Computed values

Within MACE-MPA-0 (machine-learned potential), As4Ca2NiPd (Pm) is found to have a volume of 20.1 Å³ per atom.
Within r2SCAN+D3(BJ)-ATM, BaCaCuO3 (C2/m) is found to have a volume of 14.4 Å³ per atom.
GePtRh (F-43m) was studied in HSE06, where its density of states within about 0.4 eV of the Fermi level equals 0.277 states/eV per atom.
Within SevenNet-0 (machine-learned potential), ordered AgGe2As2.5P0.5 (P1) is found to have a shear modulus (Hill average) of 10.77 GPa, a Young's modulus (Hill average) of 30.06 GPa, a highest zone-centre vibration of the computed cell of 319.2 cm⁻¹, an energy of mixing from AgGe2P3 and AgGe2As3 in the Cc structure of -9.483 meV/atom, a Poisson's ratio (Hill average) of 0.395 and a longitudinal speed of sound in a polycrystal of 3.435 km/s.
Within HSE06, a slab cut parallel to the (100) plane of BIr (about 8 Å thick, with Pt for the outermost Ir) is found to have a density of states within about 0.2 eV of the Fermi level of 0.215 states/eV per atom.
O_N in In2NZr6 (Fm-3m) (1 in 4) was studied in PBEsol, where its substitution energy equals -1.82 eV.
The (11-20) surface of In3Al2P4Sb (R3m) (8.3 Å film) was studied in HSE06, where its mean distance to the nearest neighbour equals 2.466 Å, its distance between the film's outermost nuclei equals 7.205 Å and its shortest distance between two atoms equals 2.323 Å.
Within r²SCAN, a neutral Hf-on-Cu antisite in HfCu4Al (F-43m) (48-atom cell) is found to have a density of states within about 0.4 eV of the Fermi level of 0.437 states/eV per atom.
V_Si (q = 0) (site 3 of 5) in C6MoSi5 (P3m1) (48-atom cell, from the pure elements) was studied in SCAN+rVV10 (remark: doubtful: it includes the strain energy of another functional's geometry), where its formation energy equals 6.98 eV.
A neutral S vacancy (site 1 of 2) in TiMo3S2Te6 (P3m1) (36-atom cell, from the pure elements) was studied in r2SCAN+rVV10 (remark: doubtful: a reported test of magnetic order or of stability may not show what is said of it), where its formation energy equals 3.18 eV.
Within PET-MAD-S 1.6 (machine-learned potential), the GeZr2 (001) surface (P4/nmm) (7.7 Å film) is found to have a surface energy of 1.69 J/m².
Within AM05, LaZr2Ga2 (I4/mmm) is found to have a theoretical band gap of 0.00 eV.
the Br2Cl2CuRb2 (001) surface (Cmce) (7.1 Å film) was studied in HSE06, where its ionization potential equals 7.23 eV.
The (110) surface of ZrRuCoGa (F-43m) (4.3 Å film) was studied in HSE06, where its theoretical band gap equals 0.00 eV.
CoSi (R-3m) was studied in PET-OMat-S (machine-learned potential), where its volume equals 10.8 Å³ per atom.
CrNiN2 (I-42d) was studied in PBEsol (remark: doubtful), where its formation energy equals -0.29 eV per atom.
Within HSE06, the Al2CoNi2 (10-11) surface (R-3m) (9.1 Å film) is found to have a theoretical band gap of 0.00 eV.
the AgCl6CrTl2 (010) surface (C2/m) (13.8 Å film) was studied in HSE06, where its theoretical band gap equals 2.82 eV.
V_Ag (q = 0) (site 4 of 7) in Ag12AuSn3 (Amm2) (32-atom cell, from the pure elements) was studied in r2SCAN+SOC (remark: doubtful: it includes the strain energy of another functional's geometry), where its formation energy equals 0.46 eV.
Within PBEsol, the (11-20) surface of Rb2RhF6 (P-3m1) (8.8 Å film) is found to have a surface energy of 0.30 J/m².
Within HSE12, Cu6Ga5Hf3 (C2/m) is found to have a density of states within about 0.4 eV of the Fermi level of 0.282 states/eV per atom.
Sc_Nb in Co8Nb2TaTi (P-4m2) (1 in 4) was studied in LDA (remark: doubtful), where its net spin moment of the cell equals 0.002 μB.
Within LDA, the La2Sb (101) surface (P4/nmm) (16.4 Å film) is found to have a density of states within about 0.2 eV of the Fermi level of 1.327 states/eV per atom.
CaRh2GaSi (P4/nmm) was studied in PBEsol, where its formation energy equals -0.88 eV per atom.